First-principles data

3R-calcium digermanide [R-3m, #166], (11-20) facet, 9.9 Å slab by DFT-PBEsol → surface energy 1.00 J/m2
Rb2OsF2Br4 [C2/m, #12], tantalum atom occupying an osmium lattice site (Ta_Os), on 1 of 4 sublattice sites by DFT-PBEsol → total magnetic moment per cell 5 μB, highest spin moment of any atom 0.987 μB
double perovskite LiLa2ReO6, (0 1 0) facet, 11.3 Å slab by DFT-PBEsol (remark: doubtful) → vacuum work function 3.85 eV
Fe3PtNi3 [I4mm, #107], (1 0 0) facet, 3.8 Å slab by DFT-HSE06 → computed band gap E_g 0.00 eV
Sc3RuGa2Al2Zn [Amm2, #38] by SG4 → formation energy -0.59 eV atom⁻¹
silver indium diselenide [R-3m, #166], gold atom occupying an indium lattice site (Au_In), on 1 of 7 sublattice sites by DFT-r2SCAN → unit-cell parameter c 20.06 Å, average of the 6 shortest interatomic distances from the doping site 2.768 Å, relative change in mean atomic volume 1.889 %
Ba2PdO3 [Immm], (001) surface, 19.8 Å film by LDA (VWN) → computed band gap E_g 0.00 eV
CaPd2GeSi [I4mm, #107], aluminum atom occupying a silicon lattice site (Al_Si), on 1 of 5 sublattice sites by DFT-HSE06 → ΔE_sub -0.03 eV
CsPbInCl6 [P312], Sn substituting for In, 16.7% Sn by DFT-HSE06 → lattice parameter a 7.231 Å, unit-cell parameter c 7.547 Å, average of the 6 shortest interatomic distances from the doping site 2.631 Å, relative change in mean atomic volume 0.470 %
In4PAs3 [Pmn21, #31], (0 1 0) facet, 17.1 Å slab by DFT-HSE06 → computed direct band gap 1.145 eV
Ag2HgSnSe2Te2 [C2, #5], manganese atom occupying a silver lattice site (Mn_Ag), on 1 of 8 sublattice sites by DFT-HSE06 → ΔE_sub -0.66 eV
TeSe2 [C2, #5], neutral tellurium vacancy (V_Te), 24-atom supercell by r²SCAN+D3(BJ) → average nearest-neighbor outward relaxation at the defect site -0.262 Å, maximum host-atom displacement 0.283 Å